{"compound": "interstitial Cl in a non-crystalline In-Ga-Zn mixed oxide (In:Ga:Zn = 1:1:2 by moles of metal)", "system": "at a site where it relaxes in charge state -1 to a chloride ion with Cl–Zn bond lengths of 2.25, 2.37 and 2.55 Å, Fermi level at the CBM, relative to ½Cl2", "method": "DD-PBE0", "remark": "a learned potential made the glass; not checked against measurements; one site in one model", "formation energy (charge -1) [eV]": -1.14}
{"compound": "F_O in amorphous In-Ga-Zn-O (In:Ga:Zn = 1:3:6)", "system": "O site with nearest neighbors before doping at 1.87 and 1.92 Å (Ga), 2.02 Å (Zn) and 2.42 Å (In), EC − EF = 0, energies referred to ½F2 and ½O2", "method": "HSE06 (relaxed in HSE06)", "remark": "a learned potential made the glass; not checked against measurements; one site in one model; may include the glass's own relaxation; the ion has left its site, so it's more like an interstitial near a neutral vacancy", "formation energy (charge -1) [eV]": 0.63}